Calculated properties

Crystal; Space group; Case; Functional; Result; experiment
zinc telluride (ZnTe); -; -; GW (G0W0 from r²SCAN); calculated band gap 2.44 eV; band gap = 2.25 eV (sphalerite, at Γ)
Ta2VC3; P4/nmm; -; r2SCAN meta-GGA; density of states within about 0.4 eV of the Fermi energy 0.407 states/eV per atom; -
Cu3AsS4; P-43m; +1% [110] uniaxial strain; PET-OMat-S (machine-learned potential); lowest q = 0 optical phonon frequency ν_opt (minus sign if imaginary) 75.66 1/cm; -
BaSrF2; R-3m; -1.5% (0001) biaxial strain; BLYP; lowest q = 0 optical phonon frequency ν_opt (minus sign if imaginary) 65.18 1/cm; -
NaIBr6; R-3; -; PET-MAD-S 1.6+D3(BJ) (machine-learned potential); V/N 31.9 Å3/atom; -
ZnSnTe2; R-3m; -; PET-OMAD-S (machine-learned potential); bulk modulus B0 50 GPa; -
EuGe2-type barium disilicide; -; +0.75% (10-10) biaxial strain; r2SCAN meta-GGA; "length of lattice vector c 5.418 Å; volumetric mass density 4.148 g cm⁻³; average nearest-neighbor distance 2.736 Å; shortest Ba nearest-neighbour distance 3.323 Å; distance from Ba to its farthest first-shell neighbor 3.327 Å; (10-10) out-of-plane strain -0.459 %"; BaSi2 (high-pressure form, EuGe2 type, P-3m1): a = 4.047, c = 5.33 Å (X-ray diffraction), density = 4.26 g/cm³
ZrPtGe; F-43m; 4.5 GPa; r2SCAN meta-GGA; "unit-cell parameter a 6.115 Å; volumetric mass density 10.42 g cm⁻³; average nearest-neighbor distance 2.648 Å; shortest Zr nearest-neighbour distance 2.648 Å; distance from Zr to its farthest first-shell neighbor 2.648 Å; relative volume variation -2.647 %"; -